At the HSE06 level, IrPTi (space group Pnma) shows a calculated band gap with spin-orbit coupling of 0.00 eV.

According to r2SCAN, Eu6O12U (space group R-3) has a mean Bader charge (Eu) of 2.06 e, a mean Bader charge (U) of 2.95 e and a mean Bader charge (O) of -1.28 e.